First-principles data

Task: estimate the r2SCAN+rVV10 result for the band of the Al-O stretch of OH bonded to two Al and Ru (one mode per cell) at the reacting site after the step Ru(chd)(CO)3 → Ru(chd)(CO)2* + CO (chd = 1,3-cyclohexadiene) on α-Al2O3(0001) (hydroxylated, bridging OH: 15.3 nm⁻²) (simulation cell of 1.4 nm²) (remark: the product may have lower forms).
Answer: mean bond length ⟨r⟩ of the stretching bonds 1.865 angstrom and Cartesian harmonic force constant k coupling the two atoms along their bond 7.3 eV/Å²

Task: estimate the transition-state theory with Eckart tunneling on ωB97M-V//ωB97X-D3(BJ) result for the gas-phase reaction MoCp2 + Si(OH)(NH2)3 → MoH(OSi(NH2)3)Cp2 (second reactant: a molecular model of a silanol on nitride; surface modeled: silicon nitride) (remark: not checked against measurements; needs a change of spin, so may be far slower; another path, which needs no crossing of spins, may set the rate).
Answer: base-10 logarithm of the high-pressure-limit probability of reaction per collision on the singlet potential energy surface at 100 °C -12.8, base-10 logarithm of the high-pressure-limit probability of reaction per collision on the singlet potential energy surface at 200 °C -11.7, base-10 logarithm of the high-pressure-limit probability of reaction per collision on the singlet potential energy surface at 300 °C -10.9 and base-10 logarithm of the high-pressure-limit probability of reaction per collision on the singlet potential energy surface at 400 °C -10.3